Calculations on a monovacancy (VSi) in Si (charge -1, spin 1/2, about C2v symmetry, nucleus: Si with 4 Si at 2.36 to 2.37 Å, 6.12 Å from the atom with the most spin, mean of 2 alike) with HSE06 (remark: not the lowest state that a search found; the ground state is unsure; the isotropic part lacks core polarization) yield a ²⁹Si HFC A_xx (principal value of smallest magnitude) of -7.77 MHz, an intermediate-magnitude principal value of the ²⁹Si hyperfine tensor of -8.05 MHz and a ²⁹Si HF tensor principal value A_ii (largest in magnitude) of -13.3 MHz.